Simulation summary

antipolar Pbca HfO2 (100) slab in vacuum (6 cation layers), indexed on a 10.0 × 5.2 × 5.0 Å cell, with 1 × (O added as a peroxide) on each face per 26 Å² cell / r2SCAN+rVV10 (remark: not checked against measurements) / spacing between cation layers 1 and 2 (counted from the surface, mean of both faces): 2.551 Å / spacing between cation layers 2 and 3 (counted from the surface, mean of both faces): 2.679 Å / spacing between cation layers 3 and 4 (counted from the surface, mean of both faces): 2.310 Å
substrate-free ZrO2 film with a thickness of 6 cation layers, cut parallel to the (010) plane of the polar Pca21 crystal, polar axis c, with 1 NH3 taken up on each face per 27 Å² cell / r2SCAN+rVV10 (remark: not checked against measurements) / spacing between cation layers 1 and 2 (counted from the surface, mean of both faces): 2.284 Å / spacing between cation layers 2 and 3 (counted from the surface, mean of both faces): 2.712 Å / spacing between cation layers 3 and 4 (counted from the surface, mean of both faces): 2.339 Å
isolated slab with 7 metal-atom layers built from bulk P21/c Hf0.5Zr0.5O2 in the (110) orientation, Hf and Zr in alternate planes, bare / r2SCAN+rVV10 (remark: not checked against measurements) / spacing between cation layers 1 and 2 (counted from the face with the higher vacuum level): 1.841 Å / spacing between cation layers 2 and 3 (counted from the face with the higher vacuum level): 1.657 Å / spacing between cation layers 3 and 4 (counted from the face with the higher vacuum level): 2.078 Å / spacing between cation layers 4 and 5 (counted from the face with the higher vacuum level): 1.484 Å / spacing between cation layers 5 and 6 (counted from the face with the higher vacuum level): 2.240 Å / spacing between cation layers 6 and 7 (counted from the face with the higher vacuum level): 1.282 Å